Simulation summary

Q: What does HSE06-D3(BJ)//r²SCAN+rVV10 give for the reaction O-H* + Hf(MeCp)2Me(OMe) → O-Hf(MeCp)2Me* + MeOH (Hf(MeCp)2Me(OMe) = methoxo(methyl)bis(methylcyclopentadienyl)hafnium) at a full inhibitor layer of (dimethylamino)trimethylsilane (bound by SiMe3(NMe2) + H* → SiC3H9* + C2H7N; 2.8 per nm²), less one molecule per cell, on a-SiO2 with a surface OH coverage of 4.1 per nm² (1.45 nm² cell) (remark: not checked against measurements; one patch of a glass that a learned potential made; the separated products may be too high; the slab has a lower form)?
A: The energy of the separated products relative to the separated reactants is 0.16 eV.

Q: What does scalar-relativistic r²SCAN give for an isolated pair of neutral Se and Hf atoms (lowest electronic state found, spin-unrestricted)?
A: The S² expectation value at an internuclear distance of 0.35 Å is 0.00, the S² expectation value at an internuclear distance of 0.4 Å is 0.00, the S² expectation value at an internuclear distance of 0.45 Å is 0.00, the S² expectation value at an internuclear distance of 0.5 Å is 0.00, the S² expectation value at an internuclear distance of 0.6 Å is 0.00 and the S² expectation value at an internuclear distance of 0.7 Å is 0.00.

Task: estimate the r²SCAN+rVV10//rev-vdW-DF2 result for the reaction Ru(hfac)* + O* → Ru* + CF3C(O)2CHC(CF3)O* on Ru(0001) (hfac: hexafluoroacetylacetonate) (remark: the same calculation in rev-vdW-DF2 missed its lab check; the saddle is only one stage's, and another may be higher; a lower path, on which other bonds change too, may exist; the barrier may be far too high, as the path may not begin at the reactant's lowest pose; DFT didn't follow the whole path).
Answer: ΔE‡ from the separately adsorbed reactants 2.73 eV

Q: What does DFT (r2SCAN) give for a Ga atom (bonded to 4 O; to 5 O without the defect; 2.19 Å from the defect) at an O vacancy (charge 0; the missing O was bonded to 2 In and 2 Ga; nearest metals Ga at 1.8 Å, In at 1.8 Å, Ga at 2.2 Å, In at 2.8 Å and Ga at 3.5 Å) in a-InGaO (In:Ga = 1:2) (remark: such values missed their lab check; a learned potential made the glass; includes a lasting rearrangement of the glass; the sign means little, as η is near 1)?
A: The ⁷¹Ga C_Q is 14.2 MHz and the electric field gradient asymmetry parameter is 0.93.

Q: What does PBEsol on HSE06 geometries give for a Ru interstitial (Ru_i) in diamond cubic Si (charge +1, spin 1/2, about D2d symmetry, nucleus: Si with 4 Si at 2.35 to 2.38 Å and 1 Ru at 2.77 Å, 2.77 Å from the atom with the most spin, mean of 2 alike) (remark: rough, as it's sensitive to the k-mesh; the isotropic part lacks core polarization)?
A: The A_iso(²⁹Si) is -0.81 MHz and the anisotropic ²⁹Si hyperfine constant b (A∥ = a + 2b) is -2.45 MHz.

Q: What does B2GP-PLYP-D3(BJ)//ωB97X-D3(BJ) give for gaseous IrHF3 (name: trifluorohydridoiridium) (remark: not checked against measurements)?
A: The first vertical ionization energy is 10.81 eV, the adiabatic ionization potential is 10.11 eV, the vertical first electron affinity is 2.45 eV, the EA_adiab is 3.76 eV and the vertical electron detachment energy of the anion is 4.47 eV.

Q: What does r²SCAN+rVV10 give for HfO2 in the tetragonal P42/nmc structure with La replacing 12.5% of the cations and F replacing 6.25% of the anions (stress-free, one quasi-random Hf28La4O60F4 cell) (remark: the tetragonal cell is distorted, and is tetragonal only on average)?
A: The effective number of nearest neighbors of La is 7.9, the mean bond distance of La to its bonded neighbours is 2.438 Å, the effective number of nearest neighbors of Hf is 6.7, the mean bond distance of Hf to its bonded neighbours is 2.137 Å, the effective number of nearest neighbors of O is 3.3 and the mean bond distance of O to its bonded neighbours is 2.152 Å.

Q: What does HSE06 on r²SCAN geometries give for an In atom (neighbours O at 2.04, 2.09, 2.31 and 2.37 Å; H at 1.70 Å; nearest metal Zn at 3.14 Å; 1.7 Å from the defect) at an O vacancy holding one H (charge -1; as H on metal; the missing O was bonded to 4 In; nearest metals In at 1.9 Å, In at 2.1 Å, In at 2.3 Å, In at 2.6 Å and Zn at 3.1 Å) in amorphous In-Zn oxide (In:Zn = 1:1) (remark: such values missed their lab check, which had only other elements; a learned potential made the glass; it may ionize in a larger cell; metals trap two of the electrons, and in HSE06 such forms are almost never as stable as charge +1)?
A: The ¹¹⁵In NQCC (C_Q) is -518 MHz and the electric field gradient asymmetry parameter is 0.32.

Task: estimate the DFT (r2SCAN) result for amorphous InGaZnO4 containing one interstitial O2 molecule (charge -1, as a superoxide ion, with O bonded to Ga at 2.01 Å, Zn at 2.42 Å, and O bonded to Zn at 2.26 Å, In at 2.36 Å) (remark: a learned potential made the glass).
Answer: length of the O-O bond 1.321 Å, highest local vibrational mode frequency of the defect (harmonic, frozen host) 1175 cm-1 and mean atoms-in-molecules (AIM) charge of that oxygen -0.41 e

Q: What does binary-encounter-Bethe (BEB) theory on Hartree-Fock orbitals with an ωB97M-V threshold give for gaseous GeBr3 (name: tribromogermyl radical) (remark: not checked against measurements)?
A: The Maxwellian EII rate coefficient at kT_e = 2 eV is 4.1e-16 m³/s, the Maxwellian EII rate coefficient at kT_e = 3 eV is 3.5e-15 m³/s, the Maxwellian EII rate coefficient at kT_e = 5 eV is 2.3e-14 m³/s and the Maxwellian EII rate coefficient at kT_e = 10 eV is 1.1e-13 m³/s.

Task: estimate the PBEsol ΔSCF on r²SCAN+rVV10 geometries result for a surface Zn atom (bonded to 3 O, and to O of the adsorbate; 1.3 Å below the adsorbate-free surface's top heavy atom) beside intact adsorbed MeOH on hydroxylated wurtzite ZnO(0001), with 5.6 bridging OH per nm² (coverage 0.92 per nm²) (remark: the slab has an unscreened polarization field; the slab's own field lowers the top's lines by roughly 0.2 eV against the substrate's; its calibration, in a metal, may not carry over; a bond of the surface opens).
Answer: E_B(Zn 2p3/2) (adsorbate-free surface E_vac = 0, calibrated to one experimental line) 1024.59 eV

Q: What does LAK on r²SCAN geometries give for an In atom (bonded to 6 O at 2.07 to 2.50 Å) in amorphous mixed oxide of indium, gallium and zinc in the atomic proportions 5:1:3 (defect-free, quenched sample 4) (remark: such values missed their lab check, which had only other elements; a learned potential made the glass)?
A: The ¹¹⁵In NQCC (C_Q) is -264 MHz.